PBEsol on HSE06 geometries run on AlN, Mg at the Al position next to Ca at the Al position (MgAl–CaAl), charge 0, spin 1, about Cs symmetry, nucleus: N with 4 Al at 1.86 to 1.90 Å, 2.79 Å from the atom with the most spin, mean of 2 alike (remark: the ground state is unsure; the sign means little, as η is near 1) finished: ¹⁴N quadrupole coupling constant e²qQ/h = -0.17 MHz